Simulation summary

compound & symmetry & system & method & volume [Å³ per atom] \\
\hline
TaW2B6 & R-3m & uniaxial strain ∥ [11-20]: -0.5% & r2SCAN+SOC & 8.9 \\
Lu2TeS & R-3m & - & DFT-r2SCAN & 23.1 \\
SrLaAu2P2 & P-3m1 & - & PET-OMAD-S (machine-learned potential) & 22.2 \\
Rb2NaRhI4Br2 & C2/m & - & AM05 & 40.2 \\
CdHgSe2 & P4/mmm & - & BEEF-vdW & 24.9 \\
CrAl5 & P6322 & - & DFT-r2SCAN & 14.3 \\
ZnAg2SnTe4 & I-42m & - & DFT-HSE06 & 32.4 \\
K2TeCl4I2 & I4/mmm & external pressure of 4.5 GPa & r2SCAN+D3(BJ)-ATM & 28.2 \\
InGa4Sb3P2 & Imm2 & - & DFT-r2SCAN & 26.3 \\
NbVCN & P-6m2 & - & optB88-vdW & 10.4 \\
Mg3In & P63/mmc & - & HISS & 22.4 \\
BaCa3Zn2 & P4mm & - & DFT-PBEsol & 31.3 \\